Simulation summary

We ran DFT (r2SCAN) on the Ca7Ga3N2 (001) surface (space group No. 65) and found that its surface energy is 0.80 J/m^2.

When the SnGe2Si (100) surface (space group No. 122) is calculated with DFT (r2SCAN), the ionization energy is 5.02 eV.